Calculated properties

MgHgTh2N4 [Pmm2] | GGA-PBEsol | modulus of rigidity (Hill average) 49.34 GPa | modulus of elasticity (Hill average) 127.4 GPa | Poisson's ratio (Voigt–Reuss–Hill average) 0.291 | longitudinal wave velocity of the polycrystalline aggregate 4.145 km/s | speed of sound (shear waves, polycrystal) 2.249 km/s | Θ_D (elastic) 297.4 K
TlSe-type In₀.₅Ga₀.₅Te, -1% biaxial strain parallel to (110) | r²SCAN (remark: doubtful: differences from other cells or methods may come from unequal k-meshes, smearings or other settings) | frequency of the lowest Γ-point optical mode (negative values denote imaginary frequencies) -56.32 cm⁻¹